Computed values

Crystal  Space group  Case  Theory  Remark  Result  experiment
hexagonal TiF  P6_3/mmc  at 10 GPa  MACE-MPA-0 (machine-learned potential)  -  volume 10.2 Å³/atom  -
monoclinic TaMoW2  P2/m  -  PBEsol  -  volume 16.0 Å³/atom  -
cubic Sc3PbC  Pm-3m  -  RPBE  -  density of states within about 0.2 eV of the Fermi level 0.544 states/eV per atom; shear modulus (Hill average) 72.54 GPa; Young's modulus (Hill average) 171.2 GPa; elastic constant C11 189.8 GPa; elastic constant C12 38.81 GPa; elastic constant C44 70.64 GPa  -
cubic Sr2ZnMoO6  -  at 4.5 GPa  PBE  -  lattice constant a 7.935 Å; density 5.750 g/cm³; mean distance to the nearest neighbour 2.105 Å; mean distance from the Zn site to its 6 nearest neighbours 2.056 Å  -
orthorhombic HfNb3N4  Imm2  -  PBE  -  volume 10.9 Å³/atom  -
HfSSe  -  sheet  r2SCAN  -  lattice constant a 3.703 Å; lattice constant b 12.81 Å; mean distance to the nearest neighbour 2.578 Å; height between the outermost atoms 3.283 Å; shortest distance from Se to its first shell of neighbours 2.657 Å; longest distance from Se to its first shell of neighbours 2.677 Å  -
rhombohedral ordered NaCl0.5Br0.5  R-3m  -  PBEsol+D3(BJ)  -  calculated band gap 4.35 eV  -
cubic Pb3WS6  Fm-3m  in the unit cell of Ba3WS6  LDA  -  calculated band gap 0.00 eV  -
orthorhombic ordered Ga0.8Al0.2P  Imm2  -  GLLB-SC  -  calculated smallest direct gap 2.771 eV  -
antifluorite Na2O  -  applied [001]–[110] shear of +1.5%  LDA  -  energy relative to the unstrained cell 0.280 meV/atom; shear stress 0.452 GPa  -
cubic Rb2PbCl6  Fm-3m  -  BLYP  -  formation energy -1.48 eV/atom  formation enthalpy -1293 kJ/mol (single crystal, 298 K)
trigonal Nb4ZrSe9Te  P3m1  -  PBE+rVV10L  doubtful: it includes the strain energy of another functional's geometry  formation energy -0.86 eV/atom  -